Task: estimate the PBEsol result for Heusler Fe2MnSi (+1.6% biaxial strain in the (110) plane).
Answer: density 7.540 g/cm³, mean distance to the nearest neighbour 2.382 Å, shortest distance from Mn to its first shell of neighbours 2.388 Å, longest distance from Mn to its first shell of neighbours 2.424 Å and strain normal to the (110) plane -1.195 %

Task: estimate the r2SCAN result for GaInN4Sc2 (C2/m).
Answer: density 6.079 g/cm³, mean distance to the nearest neighbour 2.206 Å, lattice constant a 10.36 Å, lattice constant b 3.194 Å, lattice constant c 5.549 Å and β of the conventional cell 100.3 °

Task: estimate the PBEsol result for yttrium sesquiselenide (P-3m1).
Answer: density 5.337 g/cm³, mean distance to the nearest neighbour 2.822 Å, lattice constant a 4.459 Å, lattice constant c 7.495 Å and mean distance from the Se site to its first shell of neighbours 2.945 Å
Experiment gives Y2Se3 (Fddd) a density of 5.13 g/cm³.

Task: estimate the HSE06 result for Bi2GaS6Sc (Pm).
Answer: density 4.776 g/cm³, mean distance to the nearest neighbour 2.534 Å, lattice constant a 6.247 Å, lattice constant b 3.785 Å, lattice constant c 11.02 Å and β of the conventional cell 104.7 °